Simulation summary

According to r2SCAN+rVV10, the reaction C5H13O2Si* + H* → C3H8 + C2H6O2Si* at a full inhibitor layer of trimethoxy(propyl)silane (bound by Si(nPr)(OMe)3 + H* → SiC5H13O2* + CH4O; 2.8 per nm²) on amorphous SiO2 with 4.1 OH per nm² (1.45 nm² cell) (remark: this method missed its lab check on layers' densities and losses; a higher saddle may lie on the way; one patch of a glass that a learned potential made; the slab has a lower form) has an activation energy barrier of 2.60 eV.
At the ωB97M(2)//PBE0-D3(BJ) level, the gas-phase reaction IrCp(CO)(thf) → IrCp(CO) + THF (thf: tetrahydrofuran) (remark: not checked against measurements; a ground state's spin is unsure) shows a BDE at 298 K of 126.0 kJ/mol.
According to r2SCAN meta-GGA, H at an interstitial site in low-density amorphous InGaZnO<sub>4</sub>, ρ = 4.75 g cm⁻³ (q = +1, hydroxyl site: O coordinated by Zn (2.05 Å), In (2.21 Å), In (2.37 Å), next O 2.0 Å away from H) (remark: a learned potential made the glass; this method's wavenumbers just missed their lab check) has an O-H stretching vibration wavenumber without anharmonic correction of 3433 cm⁻¹, an O–H bond length of 0.981 angstrom and a Bader atomic charge of H of 0.59 e.
At the rev-vdW-DF2 level, BF3 adsorbed on Ru(0001) shows a ΔZPE_ads of 0.01 eV, a Bader charge on the adsorbate (net) of -0.08 e, a ΔΦ (after minus before adsorption) at one adsorbate per 1.02 nm² of -0.05 eV and a highest unscaled harmonic adsorbate frequency ω<sub>max</sub> of 1381 cm⁻¹.
At the r2SCAN+rVV10 level, an antimony adatom on copper (111) (remark: not checked against measurements) shows an adatom adsorption energy E<sub>ads</sub> (gas-phase atom as zero, negative if bound) of -3.307 eV.
According to r2SCAN+rVV10, an O atom (in Cl2HMoO2; bonded to Mo) of reacted MoO2Cl2 (split into Cl2MoO (on H and Si) and O (on Si)) on Si(111), with one H on each top Si atom (coverage 0.87 per nm²) (remark: other products may be lower) has an internuclear distance of the oxygen-molybdenum bond of 1.65 angstrom and a vertical offset Δz from the highest non-H atom of the pre-adsorption surface of 2.7 angstrom.
According to r2SCAN+rVV10, cerium-doped HfO<sub>2</sub>, orthorhombic, space group Pbcn (No. 60), 6.25% cation-site doping (polar-phase (001) in-plane lattice, ε<sub>∥</sub> = +2%, this phase in its lowest-energy epitaxial orientation, single quasirandom Hf<sub>30</sub>Ce<sub>2</sub>O<sub>64</sub> supercell) has a mean atomic charge of Ce from Bader analysis of 2.44 e, a mean atomic charge of Hf from Bader analysis of 2.75 e and a mean atomic charge of O from Bader analysis of -1.36 e.
At the BEEF-vdW on rescaled rev-vdW-DF2 geometries level, N in place of one Mo atom 2.3 Å below the stepped Mo(321) surface (N relaxes off the site) (remark: the same calculation in rev-vdW-DF2 missed its lab check on pure metals; a host atom moved far off its site) shows a substitutional incorporation energy (N source: gaseous NH<sub>3</sub> minus 3/2 H<sub>2</sub>, Mo sink: crystalline Mo) of 1.39 eV and an E<sub>seg</sub> (vs. equivalent site 4.0 Å deep, negative when this site is preferred) of -1.20 eV.
At the HSE06 (partly with r2SCAN force constants) + T-matrix and Boltzmann transport level, Ga<sub>Si</sub> in zinc-blende Ge<sub>0.5</sub>Si<sub>0.5</sub> (ordered approximant, net defect charge -1 e, 1×10²⁶ defects/m³, e-ph scattering omitted) (remark: the same calculation in r2SCAN missed its lab check on dopants that give free carriers; the real, disordered material conducts heat much less well) shows a phonon heat conductivity at a temperature of 200 K of 108 W m⁻¹ K⁻¹, a phonon heat conductivity at a temperature of 400 K of 59.1 W m⁻¹ K⁻¹ and a phonon heat conductivity at a temperature of 600 K of 42.4 W m⁻¹ K⁻¹.
At the optB88-vdW//r2SCAN+rVV10 level, a full inhibitor layer of methanesulfonic acid (bound by MeSO3H + OH* → CH3SO3* + H2O) on amorphous HfO<sub>2</sub> with 6.7 OH/nm² (4.2 molecules per nm² in a 1.19 nm² surface cell) (remark: r2SCAN+rVV10 missed its lab check on layers' densities and losses; one patch of a glass that a learned potential made) shows a mean ΔE<sub>rxn</sub> per molecule of -0.96 eV and a reaction energy for re-adsorption of the most weakly bound molecule of -0.36 eV.
At the r2SCAN ΔSCF level, As<sub>Al</sub> in corundum (Al<sub>2</sub>O<sub>3</sub>) (charge -2, atom: O with 3 Al at 1.82 to 1.91 Å and 1 As at 2.00 Å, 2.0 Å from the defect) (remark: such values missed their lab check) shows a ΔBE(O 1s) vs. defect-free bulk of -1.34 eV, an initial-state contribution to the O 1s core-level shift relative to the perfect crystal of -0.82 eV and a final-state relaxation contribution to the O 1s BE shift from the perfect-lattice value of -0.52 eV.
According to r2SCAN meta-GGA, heavily tin-doped germanium (Fd-3m, 3.12% of sites substituted, 1.4×10²¹ cm⁻³) (neutral dopants arranged periodically, fixed undoped r2SCAN cell, without spin-orbit interaction, E<sub>c</sub> evaluated at L) (remark: the same calculation in HSE06 missed its lab check; the band edge that is followed isn't the host's outermost in this method) has a theoretical dopant-induced band-gap change ΔE<sub>g</sub> between host-derived band edges of -0.002 eV.
According to a collision-limit estimate on ωB97M(2)//PBE0-D3(BJ) with Lindemann falloff, the gas-phase reaction Nb(CH3)3Cl2 → Nb(CH3)2Cl2 + CH3 (remark: not checked against measurements) has a lg(k<sub>upper</sub> / s⁻¹) at 300 °C, 100 Pa of N<sub>2</sub> of 1.2.
According to rev-vdW-DF2, C<sub>2</sub>H<sub>6</sub> adsorbate on Mo<sub>5</sub>Si<sub>3</sub>(110), Si-terminated (remark: this method missed its lab check on binding energies) has a harmonic free energy of adsorption at 10 Pa and 200 °C of 0.69 eV, a harmonic free energy of adsorption at 10 Pa and 300 °C of 0.87 eV and a harmonic free energy of adsorption at 10 Pa and 400 °C of 1.05 eV.